Computed values

| compound | space group | case | theory | remark | result |
|---|---|---|---|---|---|
| AuBr$_{2}$Rb$_{3}$ | I4/mmm | Na on the Rb site (NaRb) (next to 4 Au and 2 Br), 1 out of 15 | r²SCAN | - | lattice constant a 4.863 Å; lattice constant c 20.64 Å; mean distance from the doped site to its 6 nearest neighbours 3.171 Å; change in volume per atom -2.649 % |
| Ge$_{3}$PdSr | I4mm | Au on the Pd site (AuPd), 1 out of 5 | TM | - | density of states within about 0.4 eV of the Fermi level 0.323 states/eV per atom |
| AlS$_{3}$SeTa | C2/m | - | rev-vdW-DF2 | doubtful: the cell and its end members may not have kept one structure | energy of mixing from AlTaS4 and AlTaSe4 in the P2/m structure 0.578 meV/atom |
| AsPSi$_{2}$TaV | P4mm | - | r2SCAN+SOC | - | density of states within about 0.4 eV of the Fermi level 0.239 states/eV per atom |
| As$_{2}$K$_{4}$Pd | R-3m | - | OFR2 | - | density of states within about 0.2 eV of the Fermi level 0.853 states/eV per atom |
| In2Ga2PAs3 | C2 | Te substituting for As (site 1 of 2), 1 in 12 | v2-sregTM | - | computed widest gap near the Fermi level 0.535 eV; computed gap between filled and empty levels 0.000 eV |
| Mg2LaCo9 | R-3m | - | PET-OMat-S (machine-learned potential) | doubtful: the cell is unstable against strain in DFT | bulk modulus 111 GPa |
| Mn$_{3}$Te$_{8}$V | R-3m | 2D sheet, 2 monolayers | PBEsol+DMFT | - | computed band gap 0.00 eV |